1. CaH2⁻(g) → CaH⁻(g) + H(g): ωB97M-V//ωB97X-D3(BJ) (remark: not checked against measurements) dissociation energy at 0 K 2.28 eV